Q: What does rVV10 give for C4H6N2S2Pb (No. 59)?
A: The enthalpy of formation is 0.01 eV per atom.

Task: estimate the DFT-PBEsol result for MgSn2S2Se (No. 107).
Answer: enthalpy of formation -0.71 eV per atom

Q: What does DFT-PBEsol give for Ag2GeS2Te (No. 44)?
A: The enthalpy of formation is -0.16 eV per atom.

Q: What does WC give for YAl5B2N8 (No. 156) (remark: doubtful: it includes the strain energy of another functional's geometry)?
A: The enthalpy of formation is -1.29 eV per atom.